Calculated properties

w-Al0.67Sc0.33N(0001) capacitor (Al(111) electrodes, shorted, V = 0), 10 cation planes thick, ordered alloy with zigzag chains of the rarer cation, fcc Al strained to fit the film, abrupt single-domain model by LDA on r2SCAN+rVV10 geometries (remark: not checked against measurements; an electrode reconstructed) => out-of-plane electric field E_z inside the film (negative if antiparallel to P) 0.5 MV/cm
melt-quenched amorphous InGaZnO4 (quench rate 270 K/ps), In atom (bonded to 5 O; 3.55 Å from the defect) at an O vacancy (charge 0; the missing O was bonded to 1 In, 1 Ga and 2 Zn; nearest metals Ga at 1.5 Å, In at 1.9 Å, Zn at 2.2 Å, Zn at 2.5 Å and In at 3.5 Å) by r2SCAN meta-GGA (remark: such values missed their lab check, which had only other elements; a learned potential made the glass) => ¹¹⁵In quadrupolar coupling constant C_Q -116 MHz, electric-field-gradient (EFG) asymmetry η 0.54
gaseous AlH(tBu), name: (tert-butyl)hydridoaluminium by r2SCAN-D4//ωB97X-D3(BJ) (remark: not checked against measurements) => VIE 7.12 eV, EA_v 0.62 eV, AEA 0.98 eV, negative-ion vertical detachment energy 1.20 eV
SiCl4 adsorbed on the hydroxylated (0001) surface of α-Al2O3 carrying 5.1 terminal and 5.1 bridging OH per nm², coverage 0.73 per nm², intact by RPBE-D3//r2SCAN+rVV10 (remark: not checked against measurements; at best metastable, as a reacted form is lower in r2SCAN+rVV10) => E_ads (negative for stable adsorption) -0.15 eV
wurtzite ZnO (P63mc), Al on Zn's site next to a vacancy of Zn, charge 0, spin 1/2, about C1 symmetry, nucleus: Zn with 4 O at 1.93 to 2.00 Å, 2.0 Å from the atom with the most spin by HSE06 hybrid DFT (remark: the isotropic part lacks core polarization) => principal component of A(⁶⁷Zn) with the smallest absolute value -15.7 MHz, middle ⁶⁷Zn A-tensor principal value (ordered by magnitude) -16.9 MHz, largest-magnitude principal value of the ⁶⁷Zn hyperfine tensor -21.1 MHz
gaseous MgCl(NHMe), name: chloro(methylamido)magnesium by ωB97M-V//ωB97X-D3(BJ) => contribution of nitrogen 2p atomic orbitals to the molecular orbital that loses an electron on vertical ionization 85 %, contribution of hydrogen 1s atomic orbitals to the molecular orbital that loses an electron on vertical ionization 10 %, r_rms of the orbital vacated on vertical ionisation 1.4 Å
loss of one Cl atom from adsorbed SiH3Cl to the Ni/Si-terminated NiSi(111) surface, leaving SiH3* and Cl* by RPBE//rev-vdW-DF2 (remark: not checked against measurements) => reaction energy for separately adsorbed reactants and products -1.27 eV
CsCl-type NiAl(110) / N (12.1 atoms/nm²) / CsCl-type NiAl(110) stack, listed from the bottom up, close-packed rows parallel by GGA-PBEsol (remark: the same calculation in r2SCAN missed its lab check; an idealized interface; the parted faces rebuild; a lower structure may exist) => work of separation at the weakest cut 2.66 J m-2
amorphous Si3N4 with 4.3×10¹⁴ cm⁻² NH2 and 4.3×10¹⁴ cm⁻² NH, aniline adsorbed, 1.16 nm² cell, gas at 10 Pa by transition-state theory on rev-vdW-DF2//r2SCAN+rVV10 (remark: not checked against measurements; one patch of a glass that a learned potential made; the reference surface relaxed to a lower form; the slab has a lower form) => log10(equilibrium coverage) of the molecularly adsorbed species at 250 °C, as a fraction of sites and with reactions neglected -5.9
rhombohedral Sb2Te3 (R-3m), C on Te's site, on the 6c site with 3 Sb neighbours at a mean 3.00 Å by r2SCAN+rVV10 => carbon Bader net charge at a total defect charge of -2 -1.38 e
aqueous half-reaction [SnF3(OH)3]²⁻ + 2 H⁺ + 2 e⁻ ⇌ [SnF3(OH)]²⁻ + 2 H2O by PBE0-D3(BJ)/SMD//B3LYP-D4 with 12 explicit outer waters (remark: the method's mean absolute error on like measurements is 0.19 V) => standard electrode potential relative to the standard hydrogen electrode (SHE) 0.14 V
NH2 adsorption on OH- and H-covered Ge(100)-2×1, one OH and one H per dimer, all OH on the same side of the row, coverage 0.78 per nm², reacted: NH3 (with H from the surface, unbound) by r2SCAN+rVV10 (remark: not checked against measurements; other products may be lower) => reactive adsorption energy from the gas (negative if exothermic) -2.32 eV
decomposition of adsorbed SiH(CH3)2 to adsorbed SiHCH3 and adsorbed CH3 on the W(110) surface by r2SCAN+rVV10//rev-vdW-DF2 (remark: the same calculation in rev-vdW-DF2 missed its lab check) => activation barrier relative to the adsorbed reactant 0.29 eV
monoclinic zirconia, Zr_i center, charge +1, spin 1/2, about C1 symmetry, nucleus: Zr with 7 O at 2.05 to 2.28 Å, 5.32 Å from the atom with the most spin by r2SCAN on HSE06 geometries (remark: hardly checked against measurements for such a metal; much of the isotropic part may be the PAW potential's error; the isotropic part is numerically unsure by about 3 MHz; the orbital term is left out, and may be large; the isotropic part lacks core polarization; in a test radical the isotropic part was over 25% off the all-electron value) => isotropic hyperfine parameter a for zirconium-91 -5.83 MHz
CH3C(CH)C(CH2)(CH3)O adsorbed on Ru(0001) by r2SCAN+rVV10//rev-vdW-DF2 (remark: the same calculation in rev-vdW-DF2 missed its lab check) => energy of formation from CH4(g), H2O(g) and H2(g) 4.58 eV
loss of one H atom from adsorbed CH3C to the Al/Sc-terminated Al3Sc(111) surface, leaving CH2C* and H* by RPBE//rev-vdW-DF2 => activation barrier relative to the adsorbed reactant 0.70 eV
palladium silicide (P-62m, no. 189), 0.2 at.% excess Si by RPBE + transition-state theory with r2SCAN vibrations (remark: the same calculation in r2SCAN missed its lab check on diffusion in compounds; the vibrations may not be converged with the k-points; the crystal distorts easily, so it may depend on the cell; may be far off, as the crystal is nearly unstable; a lower path may exist) => base-10 logarithm of the formula-unit diffusion coefficient for net, non-tracer transport parallel to c, in cm²/s, at 100 °C -20.3, base-10 logarithm of the formula-unit diffusion coefficient for net, non-tracer transport parallel to c, in cm²/s, at 300 °C -14.2, base-10 logarithm of the formula-unit diffusion coefficient for net, non-tracer transport parallel to c, in cm²/s, at 400 °C -12.5
gas-phase dissociative electron attachment e⁻ + SiMe3(nPr) → SiMe3 + nPr⁻ by r2SCAN-D4//ωB97X-D3(BJ) (remark: not checked against measurements) => 0 K thermochemical threshold energy 3.65 eV
antipolar orthorhombic (Pbca) Hf0.25Zr0.75O2, stress-free, one quasi-random Zr24Hf8O64 cell by GGA-PBEsol (remark: not checked against measurements) => relative energy (polar Pca2_1 phase = 0) -12.6 meV per formula unit
loss of one B atom from adsorbed BBB to the Al/Co-terminated CoAl(110) surface, leaving B2* and B* by optB88-vdW//rev-vdW-DF2 (remark: not checked against measurements; the surface itself rearranges) => reaction energy for separately adsorbed reactants and products 0.63 eV
bare Ru(0001) versus methylated amorphous SiO2 (SiOCH model) with 2.8 Si-CH3 per nm² and 1.4 OH per nm², initial uptake of (2,4-dimethylpentadienyl)(ethylcyclopentadienyl)ruthenium after the inhibitor acetylacetone (enol) (100 Pa; a layer with a one-molecule gap in each cell wherever it stays), precursor at 10 Pa by transition-state theory on optB88-vdW//r2SCAN+rVV10 (no better than guessing on published processes) (remark: r2SCAN+rVV10 missed its lab check on sticking probabilities; first steps on ideal surfaces, not a film's selectivity; one patch of a glass that a learned potential made; the slab may have a lower form; this approach missed its lab check on selectivity; uptake on Ru(0001) may be too high; uptake on SiOCH may be too low) => log10 of the relative uptake rate on Ru(0001) versus SiOCH at 250 °C 7.5, log10 of the relative uptake rate on Ru(0001) versus SiOCH at 350 °C 6.1
single gas-phase pair of neutral Ga and Bi atoms, lowest electronic state found, classical scattering by the repulsive part of the potential, Ga striking Bi at rest, by laboratory energy by scalar-relativistic r2SCAN (remark: not checked against measurements) => nuclear contribution to the stopping cross section at 133 eV 243 eV Å², nuclear contribution to the stopping cross section at 400 eV 476 eV Å², nuclear contribution to the stopping cross section at 1334 eV 911 eV Å², nuclear contribution to the stopping cross section at 4001 eV 1500 eV Å²
CH3CH2CH2C on the Si/Ti-terminated C54 TiSi2(131) surface (a < b < c setting) by RPBE//rev-vdW-DF2 (remark: the same calculation in rev-vdW-DF2 missed its lab check) => E_f (vs. CH4(g), H2(g)) 3.73 eV
alpha-cristobalite SiO2 (101) surface carrying 4.9 × 10¹⁴ single silanols/cm², band of the bend of OH bonded to Si (mixed with the motion of the slab's own bonds; the higher in wavenumber of 2 such; 3 modes per cell) at the reacting site before the step Mo(CO)6 → Mo(CO)5* + CO, 1.6 nm² cell by r2SCAN+rVV10 => contribution of the assigned motion to the band 68 %
adsorbate-free Mo (110) facet, C atom (in C4H10Al; bonded to 2 H, C and Al) of reacted AlEt3 (split into C4H10Al (on Mo) and C2H5 (on Mo)), coverage 0.89 per nm² by PBEsol ΔSCF on r2SCAN+rVV10 geometries (remark: not checked against measurements; other products may be lower) => core-level C 1s binding-energy shift (relative to C bonded to 2 H, C and Al in gaseous AlEt3, after adding the adsorbate-free surface's work function) -1.06 eV
chlorine on Co sites in the B20 CoSi(001) / N-terminated TiN(111) coincidence interface, substituting for Co 1.0 Å from the interface plane, one solute atom per 1.15 nm², matched at 6:15 surface cells, rotated by 0°, TiN strained by 1.5% and -2.4% by r2SCAN meta-GGA (remark: not checked against measurements; an idealized interface, with no sites tried inside the TiN; may not be fully relaxed; the host has moments that may be an artifact; the interface was relaxed in a higher electronic state; the solute relaxes over 1 Å off that site) => E_seg vs. substitutional solute in bulk CoSi (E_seg < 0: segregation favored) -4.50 eV
amorphous indium gallium oxide with an atomic In:Ga ratio of 1:1, Ga atom (neighbours O at 1.85, 1.89, 1.89 and 2.02 Å; H at 1.76 Å; nearest metal In at 2.91 Å; 1.76 Å from the defect) at interstitial H (charge -1; as H on metal; nearest metals Ga at 1.8 Å, In at 2.0 Å, In at 2.7 Å, In at 3.1 Å and In at 3.4 Å) by HSE06 ΔSCF on r2SCAN geometries (remark: not checked against measurements; a learned potential made the glass; usually not the lowest form at this charge; includes a lasting rearrangement of the glass; without the cell's charged background, about 0.2 eV higher per unit of positive charge) => Ga 2p chemical shift in binding energy, referenced to the average of all Ga sites in the defect-free film -0.42 eV
gaseous Ir(iPr-amd)(CO)2⁺, doublet, cation of: dicarbonyl(N,N'-diisopropylacetamidinato)iridium by ωB97X-D3(BJ) => Ir Hirshfeld charge 0.12 e, Hirshfeld charge on the N,N'-diisopropylacetamidinato ligand 0.67 e, Hirshfeld charge on each CO ligand 0.11 e, Hirshfeld N_α − N_β for the Ir atom 0.20, Hirshfeld spin population on the N,N'-diisopropylacetamidinato ligand 0.75, Hirshfeld-integrated spin density on each CO fragment 0.02
gold (Fm-3m, no. 225), in shear on (001) along [100], other stresses relaxed by r2SCAN meta-GGA (remark: so low a stress is rough, and there may be a later peak) => shear stress based on instantaneous area at a shear strain γ of 1.4% 0.34 GPa, shear stress based on instantaneous area at a shear strain γ of 3.5% 0.77 GPa, shear stress based on instantaneous area at a shear strain γ of 4.4% 0.87 GPa, shear stress based on instantaneous area at a shear strain γ of 5.2% 0.93 GPa, shear stress based on instantaneous area at a shear strain γ of 5.9% 0.95 GPa, shear stress based on instantaneous area at a shear strain γ of 6.5% 0.94 GPa
Cu-for-Mo substitution at the (211) twin boundary in C11b MoSi2, one solute atom per 0.85 nm² by RPBE (remark: not checked against measurements) => Rice-Wang change in work of separation per solute atom, solute at its most stable site on either fracture surface (negative if embrittling) -1.56 eV
tetragonal P42/nmc HfO2 with Gd substituting 6.25% of the cation sites and charge-compensating vacancies on 1.56% of the O sites, clamped to the polar phase's (001) plane at +3% biaxial strain, in its own lowest orientation, one quasi-random Hf30Gd2O63 cell by r2SCAN+rVV10 (remark: not checked against measurements; the tetragonal cell is distorted, and is tetragonal only on average) => shortest axis of the pseudocubic unit cell 5.055 Å, intermediate pseudocubic lattice parameter 5.187 Å, largest pseudocubic lattice parameter 5.408 Å
bare TiN(100) surface, WCl5 adsorbed on a full inhibitor layer of acetylacetone (enol) (bound by Hacac → C5H7O2* + ½ H2; 3.4 per nm²), 1.78 nm² cell, gas at 10 Pa by transition-state theory on r2SCAN+rVV10 (remark: not checked against measurements; each molecule is taken to wait as the bound ion; the adsorbed precursor is ionized, so this holds only at about one per cell; with estimated vibrations) => log10(equilibrium coverage) of the molecularly adsorbed species at 400 °C, as a fraction of sites and with reactions neglected -0.7